First-principles data

| Crystal | Case | Theory | Remark | Shortest Mo-Mo distance in the cluster [Å] | Shortest interatomic distance to O in the surface [Å] | Cluster charge by Bader (QTAIM) partitioning [e] | Hirshfeld-partitioned net spin moment on the supported cluster [Bohr magnetons] | E_adh (vs. isolated cluster at its as-adsorbed geometry, positive if bound) [eV] |
|---|---|---|---|---|---|---|---|---|
| supported Mo_6 cluster on bare m-WO₃(001) | most stable of the structures adsorbed flat | r2SCAN+rVV10 | may include a change of the surface itself; an atom lies within the surface; the flat form isn't level | 2.29 | 1.99 | 4.10 | 1.0 | 12.68 |
| supported Mo_4 cluster on bare m-ZrO₂(1̄11) | energetically best mounded or standing shape | r2SCAN+rVV10 | - | 2.19 | 2.13 | 0.70 | 1.7 | 6.40 |